Simulation summary

Within HSE06 ΔSCF on r2SCAN+rVV10 geometries, a surface O atom (bonded to H and Si, and to Hf of the adsorbate; donating an H bond to O; 0.1 Å below the adsorbate-free surface's top heavy atom) beside intact adsorbed HfBr4 on (101) surface of α-cristobalite SiO2 with a single-silanol density of 4.9 nm⁻² (at a coverage of 0.61/nm²) (remark: its lab check passed, but had no case like this) is found to have a BE(O 1s) relative to E_vac of the surface prior to adsorption (single-line experimental calibration) of 539.36 eV and a ΔE_B(O 1s) relative to the substrate line of 1.41 eV. A surface O atom (bonded to 2 H and Hf; accepting an H bond from O, donating an H bond to Se; 0.2 Å above the adsorbate-free surface's top heavy atom) beside reacted H2Se (split into HSe (on Hf) and H (on O)) on monoclinic HfO2(-111) hydroxylated to 2.3 bridged and 2.3 terminal OH groups/nm² (at a coverage of 0.76/nm²) was studied in r2SCAN ΔSCF on r2SCAN+rVV10 geometries (remark: its lab check passed, but had no case like this; other products may be lower), where its BE(O 1s) relative to E_vac of the surface prior to adsorption (single-line experimental calibration) equals 538.64 eV, its ΔE_B(O 1s) relative to the substrate line equals 3.43 eV, its initial-state contribution to the substrate-referenced oxygen 1s binding-energy shift equals 1.96 eV and its core-hole screening contribution to the O 1s BE shift relative to the substrate signal equals 1.47 eV.